1. In2GaAlSb4 [Pm], neutral Sb vacancy (next to 1 Ga and 3 In), 32-atom cell: HSE06 (remark: doubtful) total spin moment per cell 0.000 μB, maximum local spin moment 0.000 μB
2. In2Ga3AlSb6 [Pm]: LDA formation energy from the elements -0.09 eV/atom
3. MgN6Si3Zn2 [#157]: PBE K0 159 GPa
4. CrB-type GeY (010) surface, 5.4 Å thin film: PBE work function φ 2.66 eV
5. Be2CaGe2 (100) surface [#129], 12.1 Å thin film: PBEsol+D3(BJ) work function φ 3.90 eV
6. N3Ti2Zr (10-10) surface [#164], 10.6 Å thin film: r2SCAN work function φ 4.02 eV
7. platinum diselenide, hafnium replacing platinum in a sheet, 1 of 12 replaced: HSE06 calculated widest gap in the density of states around EF 1.745 eV, calculated occupied-unoccupied gap 1.745 eV
8. GeSi5 [Imm2], (010) surface, 17.4 Å film, hydrogen-capped: LDA ionization potential (IP) 4.65 eV